Simulation summary

Calculations on GaN:Be (P6₃mc) with [Be] = 9.2×10²⁰ cm⁻³ (2.08% of Ga sites) (periodic neutral impurities, r2SCAN lattice of the undoped host, spin-orbit coupling neglected) with DFT-r2SCAN (remark: the same calculation in HSE06 missed its lab check) yield a rigid-band optical effective mass of the undoped host along the c axis at the same hole density of 1.48 m₀ and a rigid-band basal-plane (⊥ c) hole optical mass of the dopant-free host at the same carrier concentration of 1.44 m₀.
Calculations on an unsaturated bond on three-coordinate Si (nearest neighbors Ge, O and Si) near the boundary between SiO2 and the (001) face of Si0.5Ge0.5 strained to the lattice parameter of Si (0.7 Å into the Si0.5Ge0.5 from interface 2, total charge 0, reaction: Si-H → bare Si + H in a nearby bond) with RPBE (remark: one path at one site in one model; the same calculation in HSE06 missed its lab check) yield a forward energy barrier of 2.65 eV, an Ea,rev of 0.68 eV and an energy of the final state relative to the initial state of 1.97 eV.
With r²SCAN+rVV10, we obtain for the etch step (*NH)2(*O)Si(OH) + HF(g) → (*NH)2SiF(OH) + *OH (HF breaking the Si-O back bond, with a neighbouring group of the surface as the proton's relay) on a-Si2N2O slab carrying 1.7 NH2, 3.4 OH and 3.4 NH per nm² of surface (at the silicon atom that originally has 1.62 and 1.66 Å Si-O bonds and 1.70 and 1.73 Å Si-N bonds, losing the 1.66 Å bond, 1.18 nm² per cell) (remark: one patch of a glass that a learned potential made; one site of one small amorphous model; the surface is metastable, as it has a lower form) a zero-point contribution to the adsorption energy of the reactant of 0.08 eV.
With B2GP-PLYP-D3(BJ)//ωB97X-D3(BJ), we obtain for the gas-phase dissociative ionization e⁻ + InMe2(GeH3) → InMe(GeH3) + CH3⁺ + 2 e⁻ (remark: not checked against measurements) a 0 K thermochemical threshold energy of 12.36 eV.
With scalar-relativistic PBE0, we obtain for a single gas-phase pair of neutral Sc and Os atoms (energies in the center-of-mass system, collision at zero impact parameter, lowest state found) (remark: not checked against measurements) a closest-approach distance at 300 eV of 0.842 Å, a closest-approach distance at 1000 eV of 0.624 Å and a closest-approach distance at 3000 eV of 0.4447 Å.
With B2GP-PLYP-D3(BJ)//ωB97X-D3(BJ), we obtain for the electron-attachment-induced fragmentation of vapor-phase MgF2 into MgF⁻ and neutral F (remark: not checked against measurements) a 0 K thermochemical threshold energy of 4.65 eV.
Calculations on the Vac_Si–O_i center in diamond cubic Si [Fd-3m] (charge -1, spin 1/2, about C2v symmetry, nucleus: Si with 4 Si at 2.36 to 2.37 Å, 6.08 Å from the atom with the most spin, mean of 2 alike) with DFT-HSE06 (remark: the isotropic part lacks core polarization) yield a ²⁹Si A-tensor principal component of least magnitude of -10.1 MHz, a median-magnitude eigenvalue of A(²⁹Si) of -10.4 MHz and a largest-magnitude principal value of the ²⁹Si hyperfine tensor of -15.4 MHz.
Calculations on perovskite SrTiO3 with 4 Ca for Sr in 8 formula units (one quasi-random cell, (110) film at -2% biaxial strain, space group Pm, pseudocubic axes a ≤ b, single domain at 0 K and fixed strain) with r²SCAN+rVV10 with PBEsol's Born charges and ε∞ (remark: this method missed its lab check; the perovskite cell's tilts and polarity may come from its cation order; for one orientation of the dopants; the cell is polar, so this may be a frozen ferroelectric's response; omits the quantum motion that keeps real SrTiO3 non-polar) yield an out-of-plane dielectric constant between fields of ±1 MV/cm of 105, an induced polarization along the film normal at E = 1 MV/cm (stiffer bias polarity) of 7.15 μC/cm2 and an ESD (1 MV/cm, field normal to film, stiffer sense) of 3.35 J/cm³.